Compound & System & Method & Remark & Result \\
\hline
N adsorbed on clean Si(100)-p(2×2) with tilted dimers, 6.8 atoms/nm² & reaction 1/2 N2(g) → N(surface), A = 1.18 nm² per surface cell & HSE06//r²SCAN+rVV10 & r2SCAN+rVV10 missed its lab check on metals; a rebuilt layer, which a real surface needn't reach & mean ΔE$_{rxn}$ from zero up to this coverage -1.21 eV; mean differential reaction energy over the coverage step from 3.4 per nm² to this coverage -1.20 eV \\
GaN(0001), with NH2 on three in four of the top Ga atoms and NH3 on the rest, after replacing 8.6 NH2 per nm² by Br & reaction NH2(surface) + 1/2 Br2(g) → Br(surface) + 1/2 N2(g) + H2(g), 1.05 nm² cell & RPBE//r²SCAN+rVV10 & not checked against measurements; a rebuilt layer, which a real surface needn't reach; the polar slab has an unscreened field & mean ΔE$_{rxn}$ from zero up to this coverage -0.30 eV \\
originally bare rutile-type GeO$_{2}$(110) slab with 3.7 O nm⁻² removed and 2 F added in place of each & reaction O(surface) + F2(g) → 2 F(surface) + 1/2 O2(g), A = 1.07 nm² per surface cell & rev-vdW-DF2//r²SCAN+rVV10 & not checked against measurements; sensitive to the slab's thickness & mean ΔE$_{rxn}$ from zero up to this coverage -4.12 eV \\
bare rutile SnO$_{2}$(110) after adsorption of 6.2 H per nm² & reaction 1/2 H2(g) → H(surface), A = 1.29 nm² per surface cell & rev-vdW-DF2//r²SCAN+rVV10 & not checked against measurements; a rebuilt layer, which a real surface needn't reach; electrons probably enter the slab's conduction band, so it's sensitive to the cell and method; sensitive to the slab's thickness & mean ΔE$_{rxn}$ from zero up to this coverage -0.81 eV; mean differential reaction energy over the coverage step from 4.7 per nm² to this coverage -0.54 eV \\
initially unpassivated ruthenium (10$\bar{1}$0) surface with fluorine adsorbed to an areal density of 26.2 atoms/nm² & reaction HF(g) → F(surface) + 1/2 H2(g), A = 0.92 nm² per surface cell & r²SCAN+rVV10 & this method missed its lab check; a rebuilt layer, which a real surface needn't reach; its electronic state is in doubt; r2SCAN+rVV10's magnetism here may be an artefact & mean ΔE$_{rxn}$ from zero up to this coverage 0.11 eV \\
Ge(111):Cl (1 ML Cl on the top Ge atoms) after adsorption of 7.2 O per nm² & reaction O(g) → O(surface), A = 1.25 nm² per surface cell & HSE06//r²SCAN+rVV10 & r2SCAN+rVV10 missed its lab check on metals; a rebuilt layer, which a real surface needn't reach & mean ΔE$_{rxn}$ from zero up to this coverage -4.75 eV \\
rearranged form of bare monoclinic ZrO2(001), after replacing 8.4 O per nm² by S & reaction O(surface) + H2S(g) → S(surface) + H2O(g), A = 1.07 nm² per surface cell & rev-vdW-DF2//r²SCAN+rVV10 & not checked against measurements; a rebuilt layer, which a real surface needn't reach & mean ΔE$_{rxn}$ from zero up to this coverage 0.22 eV; mean differential reaction energy over the coverage step from 5.6 per nm² to this coverage 0.70 eV \\
fluorinated h-La$_{2}$O$_{3}$(0001) with F, rearranged, in which 3.3 O/nm² have each become 2 F & reaction O(surface) + 2 HF(g) → 2 F(surface) + H2O(g), A = 1.20 nm² per surface cell & RPBE//r²SCAN+rVV10 & not checked against measurements; a rebuilt layer, which a real surface needn't reach; the slab may be too thin & mean ΔE$_{rxn}$ from zero up to this coverage -1.67 eV; mean differential reaction energy over the coverage step from 2.5 per nm² to this coverage -1.86 eV \\
HCl-covered GaAs(110) (6.7 HCl/nm², initially bare) & reaction HCl(g) → HCl(surface, split or whole), A = 1.35 nm² per surface cell & HSE06//r²SCAN+rVV10 & r2SCAN+rVV10 missed its lab check on metals; a rebuilt layer, which a real surface needn't reach & mean ΔE$_{rxn}$ from zero up to this coverage -0.85 eV; mean differential reaction energy over the coverage step from 4.4 per nm² to this coverage -0.09 eV \\
β-Si$_{3}$N$_{4}$(10$\bar{1}$0) after N → 3 Br substitution at 3.0 sites/nm² on the clean surface & reaction N(surface) + 3/2 Br2(g) → 3 Br(surface) + 1/2 N2(g), A = 1.32 nm² per surface cell & r²SCAN+rVV10 & not checked against measurements; a rebuilt layer, which a real surface needn't reach; this coverage is unstable against its neighbours, or a lower structure was missed & mean ΔE$_{rxn}$ from zero up to this coverage -4.35 eV \\
rearranged fluorinated m-HfO$_{2}$($\bar{1}$11) with surface F, after HF adsorption to a coverage of 3.1 nm⁻² & reaction HF(g) → HF(surface, split or whole), A = 1.31 nm² per surface cell & HSE06//r²SCAN+rVV10 & not checked against measurements; a rebuilt layer, which a real surface needn't reach & mean ΔE$_{rxn}$ from zero up to this coverage -1.20 eV; mean differential reaction energy over the coverage step from 1.5 per nm² to this coverage -1.14 eV \\
initially unpassivated silver (111) surface with fluorine adsorbed to an areal density of 10.4 atoms/nm² & reaction F(g) → F(surface), A = 0.86 nm² per surface cell & r²SCAN+rVV10 & this method missed its lab check; a rebuilt layer, which a real surface needn't reach & mean ΔE$_{rxn}$ from zero up to this coverage -3.48 eV \\
initially bare Ta(110), after adsorbing 6.5 O per nm² & reaction H2O(g) → O(surface) + H2(g), 0.92 nm² cell & RPBE//r²SCAN+rVV10 & r2SCAN+rVV10 missed its lab check & mean ΔE$_{rxn}$ from zero up to this coverage -2.17 eV \\
SrO-terminated tetragonal SrTiO$_{3}$ (001), originally clean, after adsorbing 14.9 HF per square nanometre & reaction HF(g) → HF(surface, split or whole), A = 1.21 nm² per surface cell & r²SCAN+rVV10 & not checked against measurements; a rebuilt layer, which a real surface needn't reach & mean ΔE$_{rxn}$ from zero up to this coverage -1.69 eV; mean differential reaction energy over the coverage step from 9.9 per nm² to this coverage -1.48 eV \\
initially unpassivated molybdenum (100) surface with hydrogen adsorbed to an areal density of 10.1 atoms/nm² & reaction 1/2 H2(g) → H(surface), A = 0.79 nm² per surface cell & RPBE//r²SCAN+rVV10 & r2SCAN+rVV10 missed its lab check; r2SCAN+rVV10's magnetism here may be an artefact & mean ΔE$_{rxn}$ from zero up to this coverage -0.49 eV; mean differential reaction energy over the coverage step from 7.6 per nm² to this coverage -0.41 eV \\